Compound  Space group  Functional  Formation energy per atom [eV/atom]
Ba3In2O5Te  P4/mmm  DFT (r2SCAN)  -2.3
LuY7O12  I212121  DFT (r2SCAN)  -3.9
Ag5(BF4)F4  I-4  DFT (r2SCAN)  -1.7
BaAg2SnSe3S  P1  r2SCAN+rVV10  -0.9